{"formula": "triclinic Hg₃Bi₄Sb₂", "sg": "No. 2", "xc": "r²SCAN+rVV10", "heat of formation [eV/atom]": 0.05}
{"formula": "rhombohedral AgMgF₃", "sg": "No. 167", "xc": "the RPA on formation and cohesion (on r²SCAN's orbitals)", "ACFDT-RPA formation energy [eV/atom]": -2.73, "RPA cohesive energy [eV/atom]": 3.99}
{"formula": "orthorhombic Na₂MgCl₄", "sg": "No. 55", "xc": "the RPA on the volume (on PBEsol's orbitals)", "RPA equilibrium volume [A^3/atom]": 21.89}
{"formula": "HfNb2Mo", "sg": "Immm", "case": "(011) surface", "xc": "r2SCAN", "γ_surf [J/m²]": 2.41}